* BiAgSBr$_{2}$ (space group Cmcm): r²SCAN+rVV10 elastic constant (C11) 64.3 GPa, elastic constant (C12) 32.9 GPa, elastic constant (C13) 33.2 GPa, elastic constant (C22) 49.1 GPa, elastic constant (C23) 33.1 GPa, elastic constant (C33) 101 GPa
* RhZr$_{3}$S (space group Cmcm): r2SCAN elastic constant (C44) 64.7 GPa, elastic constant (C55) 64.6 GPa, elastic constant (C66) 76.6 GPa
* tetragonal CuSrO$_{2}$: r2SCAN elastic constant (C11) 271 GPa, elastic constant (C12) 130 GPa, elastic constant (C13) 48.3 GPa, elastic constant (C33) 181 GPa, elastic constant (C44) 55.2 GPa, elastic constant (C66) 114 GPa
* Co$_{3}$SnP$_{4}$O$_{16}$ (space group Pm): r²SCAN+U elastic constant (C11) 129 GPa, elastic constant (C12) 14.6 GPa, elastic constant (C13) 43.7 GPa, elastic constant (C22) 148 GPa, elastic constant (C23) 8.6 GPa, elastic constant (C33) 140 GPa
* FeTiScSi$_{2}$ (space group C2/m): r2SCAN elastic constant (C11) 241 GPa, elastic constant (C12) 78.1 GPa, elastic constant (C13) 45.0 GPa, elastic constant (C22) 232 GPa, elastic constant (C23) 64.5 GPa, elastic constant (C33) 263 GPa
* Ag2SeS3 (space group Cc): r2SCAN elastic constant (C11) 57.4 GPa, elastic constant (C12) 31.4 GPa, elastic constant (C13) 18.0 GPa, elastic constant (C22) 62.4 GPa, elastic constant (C23) 23.0 GPa, elastic constant (C33) 37.7 GPa
* Ga$_{3}$IrHf$_{4}$ (space group Pmm2): r2SCAN elastic constant (C11) 185 GPa, elastic constant (C12) 147 GPa, elastic constant (C13) 84.3 GPa, elastic constant (C22) 204 GPa, elastic constant (C23) 91.1 GPa, elastic constant (C33) 287 GPa
* BiCr2IrO8 (space group Cmmm): r²SCAN+U elastic constant (C44) 119 GPa, elastic constant (C55) 104 GPa, elastic constant (C66) 35.6 GPa
* Ba2YTaS6 (space group Fm-3m): r²SCAN+rVV10 elastic constant (C11) 155 GPa, elastic constant (C12) 34.9 GPa, elastic constant (C44) 25.6 GPa
* Al$_{5}$Nb (space group P6$_{3}$22): r2SCAN elastic constant (C11) 165 GPa, elastic constant (C12) 94.8 GPa, elastic constant (C13) 82.3 GPa, elastic constant (C33) 218 GPa, elastic constant (C44) 75.7 GPa
* CeTi2O6 (space group C2/c): r2SCAN elastic constant (C46) -12.0 GPa
* inverse perovskite BaLiH$_{3}$: r2SCAN elastic constant (C11) 89.2 GPa, elastic constant (C12) 14.1 GPa, elastic constant (C44) 43.6 GPa